Computed values

Task: estimate the PW91 result for a neutral N interstitial in WMo3N4 [P-6m2] (32-atom cell).
Answer: density of states within about 0.4 eV of the Fermi level 0.377 states/eV per atom

Task: estimate the WC result for copper-site platinum (Pt_{Cu}) in theta-CuGa₂ [P4/mmm, tetragonal] (under -0.75% of biaxial strain in the (001) plane, 12.5% Pt).
Answer: density of states within about 0.4 eV of the Fermi level 0.266 states/eV per atom

Task: estimate the AM05 result for nickel-site gold (Au_{Ni}) in MnP-type NiSi [Pnma, orthorhombic] (6.25% Au).
Answer: density of states within about 0.4 eV of the Fermi level 0.306 states/eV per atom

Q: What does r2SCAN+rVV10 give for a neutral sulfur vacancy (V_{S}) (site 1 of 3) in Sn₂S₃Te [P3m1, trigonal] (24-atom cell)?
A: The density of states within about 0.4 eV of the Fermi level is 0.241 states/eV per atom.

Task: estimate the GGA-PBEsol result for a neutral Ti vacancy (site 1 of 3) in Ti5V3Si8 [Cmmm] (32-atom cell).
Answer: density of states within about 0.4 eV of the Fermi level 0.698 states/eV per atom

Q: What does GGA-PBE give for a neutral selenium vacancy (V_{Se}) (next to 1 Al and 3 Ni) in LiAlNi₄Se₈ [I4̄m2, tetragonal] (28-atom cell)?
A: The density of states within about 0.4 eV of the Fermi level is 0.623 states/eV per atom.

Q: What does optB86b-vdW give for Si5C3Ge2 [Cm]?
A: The density of states within about 0.4 eV of the Fermi level is 0.117 states/eV per atom.

Q: What does GGA-PBE give for vanadium-site chromium (Cr_{V}) in ScNb₂VB₄ [Amm2, orthorhombic] (1 in 4)?
A: The density of states within about 0.4 eV of the Fermi level is 0.455 states/eV per atom.